According to optB86b-vdW on r2SCAN geometries, Si-site Co (Co_Si) in IrSi in Pnma, #62 (remark: not checked against measurements) has a solution energy (against bulk Co and bulk Si) of 2.92 eV. According to r2SCAN+rVV10, an adsorbed Rh cluster of 5 atoms on alpha-cristobalite SiO2 (101) having 4.9 NH2 sites per nm² (lowest-energy structure found, unreacted with the surface) (remark: this method missed its lab check; may include a change of the surface itself; rests on an intact structure that is metastable against reacting with the surface; the surface is metastable, as it has a lower form) has an energy to detach one atom as an isolated adatom of 1.57 eV. According to r2SCAN meta-GGA, GeTe in R3m, #160 (polar rhombohedral structure, in biaxial tension in (10-10), equal strains in the plane, free along its normal) (remark: past the first instability in r2SCAN) has a strain energy (at 6% biaxial strain) of 30.7 meV/atom, a strain energy (at 8% biaxial strain) of 50.5 meV/atom, a strain energy (at 10% biaxial strain) of 73.3 meV/atom, a strain energy (at 12% biaxial strain) of 98.1 meV/atom, a strain energy (at 14% biaxial strain) of 124.4 meV/atom and a strain energy (at 16% biaxial strain) of 151.5 meV/atom. According to B3LYP-D4/C-PCM, the second saddle point along the reaction coordinate for Si–O cleavage by HF2⁻ in water (SiGe modeled as a SiH2(GeH3)-OH cluster) (3 further explicit waters, etchant at 1 mol/L, associative path; at this point: 2 H transfers) has a Si-O distance (bond to the leaving group) of 1.890 Å and a magnitude of the imaginary frequency of 600 cm-1. According to DD-PBE0 on HSE06 geometries, the vacancy-Hf pair (Va_O–Hf_Al) in α-Al2O3 (charge -2, spin 1/2, about C1 symmetry, nucleus: Al with 5 O at 1.85 to 2.13 Å, 2.59 Å from the atom with the most spin) (remark: the isotropic part lacks core polarization) has an isotropic ²⁷Al hyperfine coupling a of 59.7 MHz and an axial ²⁷Al hyperfine coupling b (A∥ = a + 2b) of 6.78 MHz. At the HSE06 ΔSCF on r2SCAN+rVV10 geometries level, an I atom (bonded to Hf, and to 2 Zr of the surface) of intact adsorbed HfI4 on clean (-111) face of ZrO2 in the monoclinic phase (adsorbate coverage of 0.75 per nm²) (remark: its lab check passed, but had no case like this) shows a core-level I 3d5/2 binding energy (from the vacuum level of the adsorbate-free surface, calibrated to one measured line) of 624.52 eV. At the rev-vdW-DF2 level, the reaction Al(N(CH3)2)3* → Al(N(CH3)2)2* + N(CH3)2* on Al-terminated θ-CuAl2(001) precovered with 2.2 acac per nm² (1.83 nm² cell, acac: acetylacetonate) (remark: this method missed its lab check on clean surfaces' barriers; the surface itself rearranges; the layer rearranges into a higher form than its reference, and a lower one may exist; the layer has a lower arrangement that the search missed) shows an activation barrier from the adsorbed reactant of 1.57 eV. At the TASK level, V_Si close to the interface of amorphous SiO2 deposited on amorphous InGaZnO4 (1.8 angstroms inside the SiO2 (amorphous) from interface 1) (remark: one site in one model; a metastable level in HSE06; the defect moves or rebonds away from this site; includes a wider rearrangement of the stack; an unsure charge correction; the same calculation in HSE06 missed its lab check) shows a transition level above valence band of amorphous InGaZnO4 (-2/-3) of 1.85 eV and a transition level above valence band of amorphous InGaZnO4 (-3/-4) of 0.47 eV. At the r2SCAN meta-GGA level, interstitial Ga (Ga_i) in zinc-blende GaP (N↑ − N↓ equivalent to 1 μB at q = +2 and 0 μB at q = +1, higher-lying local minimum at q = +1) (remark: such values missed their lab check) shows an emission width at 0 K (electron capture at charge +2) of 0.14 eV and an emission width at 0 K (hole capture at charge +1) of 0.14 eV. According to B2GP-PLYP-D3(BJ)//ωB97X-D3(BJ), the gas-phase dissociative ionization e⁻ + AsMe2(OiPr) → AsMe2⁺ + OiPr + 2 e⁻ (remark: not checked against measurements) has a thermochemical threshold energy at 0 K of 11.00 eV. At the r2SCAN+rVV10 level, the reaction H(surface) + 1/2 Br2(g) → Br(surface) + 1/2 H2(g) on 4H-SiC(0001), with one H on each top Si atom, after replacing 3.1 H per nm² by Br (0.98 nm² cell) (remark: this method missed its lab check on metals; on the hexagonally stacked one of this polytype's two terraces) shows a mean reaction energy (from zero up to this coverage) of -1.48 eV. At the TASK on r2SCAN geometries level, Si3Ge (P-4m2) with a substitutional Te concentration of 2.5×10²⁰/cm³ (0.694% of Si lattice sites) (chemically ordered alloy, neutral supercell dopants, site coordinated by 2 Si + 2 Ge, host r2SCAN lattice constants, mm2 site symmetry, SOC neglected) (remark: not checked against measurements; another form is close in energy, and other methods may prefer it; its carriers are neither clearly free nor bound) shows an energy of the conduction valley at 0.33 of the way from Γ to Z relative to the band edge (undoped host) of 0.254 eV and a change on doping in the energy of the conduction valley at 0.33 of the way from Γ to Z relative to the band edge of 0.049 eV. At the HSE06 on r2SCAN+rVV10 geometries level, Y+Nb co-substituted HfO2 with the tetragonal P42/nmc structure (cation-site fractions: 6.25% Y, 6.25% Nb) (epitaxially strained to the (001) plane of the polar phase at -2% biaxial strain, in its own lowest-energy orientation, single Hf28Y2Nb2O64 SQS) (remark: the same calculation in r2SCAN+rVV10 missed its lab check; the tetragonal cell is distorted, and is tetragonal only on average) shows an energy relative to the polar Pca21 film of 18.5 meV per formula unit. According to PBEsol on HSE06 geometries, Mn on Ga's site next to interstitial F in wurtzite GaN in P63mc (charge +1, spin 1, about Cs symmetry, nucleus: F with 1 Mn at 1.85 Å and 2 Ga at 2.03 Å, part of the defect, 1.85 Å from the atom with the most spin) (remark: may be spin-contaminated; in a test radical the isotropic part was over 25% off the all-electron value) has an isotropic ¹⁹F hyperfine coupling a of 15.5 MHz and an axial ¹⁹F hyperfine coupling b (A∥ = a + 2b) of -6.28 MHz. At the r2SCAN+rVV10 level, the reaction Fe* + 2 Cl* + 2 pyridine(g) → Fe vacancy + FeCl2(py)2(g) (py = pyridine) at a top Fe atom (originally bonded to 5 Cl) on (10-14) surface of FeCl2 (lateral cell area of 1.50 nm²) (remark: not checked against measurements; includes a rearrangement of the surface; the vacancy's form may be peculiar to r2SCAN+rVV10) shows an overall reaction energy per atom removed of -0.23 eV. According to LAK on r2SCAN geometries, an O atom (bonded to 1 In and 2 Ga; 2.93 Å from the defect) at an O vacancy holding one H (charge +1; as H on metal; the missing O was bonded to 2 In and 2 Ga; nearest metals In at 1.9 Å, Ga at 2.0 Å, In at 2.1 Å, Ga at 2.9 Å and Ga at 3.6 Å) in amorphous In-Ga oxide (In:Ga = 2:1) (remark: such values missed their lab check; a learned potential made the glass; includes a lasting rearrangement of the glass) has a quadrupole coupling C_Q of ¹⁷O of 4.38 MHz.